First-principles data

1. B2PN, sheet, both in-plane lattice constants changed by -3%: GGA-PBEsol EA 3.08 eV
2. PdNaKH4 (I-4m2, no. 119): GGA-PBE formation energy per atom -0.25 eV/atom